Calculated properties

PBEsol gives TiNbSi4 (F222) a unit-cell parameter a of 4.777 Å, a cell length b of 8.244 Å, a c-axis length of 8.584 Å, a mass density of 4.973 g cm⁻³, an average nearest-neighbour interatomic distance of 2.535 Å and a minimum first-shell distance around Ti of 2.561 Å.

GFN1-xTB (tight binding) predicts that InGa3N4 (P3m1) has a volume of 13.9 A^3/atom.

SevenNet-l3i5 (machine-learned potential) gives Al2O3 (aluminium oxide) (R3m) (+1.5% (0001) biaxial strain) an E_strained − E_unstrained of 6.721 meV per atom and an average in-plane stress (σ_xx + σ_yy)/2 (tensile > 0) of 7.470 GPa.

MS2 gives Ge7C5 (R3) a hole conductivity effective mass (directional harmonic mean) of 0.301 mₑ.

PBE predicts that calcite-type ScBO3 (R-3c) (+1% biaxial strain in the (11-20) plane) (remark: doubtful) has a hole conductivity effective mass (directional harmonic mean) of 1.652 mₑ.

PBE gives AgCuS (silver copper sulfide) (Pnma) (under uniaxial strain of +1.5% in the [010] direction, other dimensions fixed) (remark: doubtful) an electron band mass of 0.87 mₑ.

r2SCAN predicts that SnCr2O4 (Ama2) has a calculated lowest unoccupied minus highest occupied band energy on the Brillouin-zone sampling grid (can exceed the band gap, 0 if smaller than 0.1 eV) of 0.00 eV.

PBEsol gives Ga3Al2BN6 (Cm) a formation energy from the elements of -0.88 eV/atom.

r2SCAN gives SrMn2As2 (P-3m1) (collinear AFM, moments changing sign from one (11-20) plane to the next) a net magnetization of 0.00 μB per atom.

PET-OMAD-S (machine-learned potential) gives Ta2NbWCo12 (I4/mmm) (-0.8% (001) biaxial strain) a volume of 11.3 A^3/atom.

r2SCAN predicts that BeZn3S4 (P3m1) (-2% (11-20) biaxial strain) has an electron band mass of 0.24 mₑ.

r2SCAN predicts that Zr2Fe3Ge (P63/mmc) ((0001)-plane biaxial strain: -3.6%, cell clamped out of plane) has an electronic density of states near the Fermi level (within about 0.4 eV) of 0.438 states/eV per atom, a spin polarization near the Fermi level of 4.52 % and a highest spin magnetic moment among all atomic sites of 2.072 Bohr magnetons.

rev-vdW-DF2 predicts that cubic K3Bi (Fm-3m) (+2% uniaxial strain along [110], other dimensions held) has a frequency of the lowest Γ-point optical mode (negative values denote imaginary frequencies) of 50.01 cm⁻¹.

PBE gives Ag2Tl2AsCl (Pmn21) ([001] axis strained uniaxially by +1%) a longest Ag bond length in the first coordination shell of 2.721 Å and a mean ε_trans of -0.675 %.

PBEsol predicts that Pt3PdSi4 (Pm) (+3.6% (100) biaxial strain) has a unit-cell parameter a of 5.399 Å, a cell length b of 3.695 Å, a c-axis length of 6.173 Å, a mass density of 10.84 g cm⁻³, an average nearest-neighbour interatomic distance of 2.425 Å and a minimum first-shell distance around Pd of 2.420 Å.

PET-OMat-S (machine-learned potential) predicts that PbSnS2 (P4/mmm) has an elastic constant C44 of 15.04 GPa, a ν_H of 0.296, a longitudinal wave velocity of the polycrystalline aggregate of 3.820 km s⁻¹, an isotropic aggregate V_S of 2.055 km s⁻¹ and a Debye temperature from elastic wave velocities of 230.4 K.